InGaZnO₄ with an amorphous structure, O atom (neighbours Ga at 1.87 Å (which has 4 O), Ga at 1.92 Å (4 O), In at 2.11 Å (5 O); 2.56 Å from the defect) at an O vacancy (charge +2; the missing O was bonded to 2 In and 2 Ga; nearest metals Ga at 2.2 Å, In at 2.3 Å, Ga at 2.3 Å, In at 2.7 Å and Zn at 3.0 Å) by r2SCAN meta-GGA (remark: such values missed their lab check; a learned potential made the glass; includes a lasting rearrangement of the glass) -> ¹⁷O quadrupole coupling C_Q (eQV_zz/h) 6.55 MHz, asymmetry parameter of the nuclear quadrupole interaction 0.33